Computed values

1. InGaZnO4 in the amorphous state, O atom (bonded to 1 In, 2 Ga and 1 Zn; 3.28 Å from the defect) at interstitial H (charge +1; as a hydroxyl; nearest metals Ga at 2.4 Å, In at 2.5 Å, In at 2.7 Å, In at 2.9 Å and In at 3.0 Å): LAK on r²SCAN geometries (remark: such values missed their lab check; a learned potential made the glass; the sign means little, as η is near 1) ¹⁷O C_Q 2.20 MHz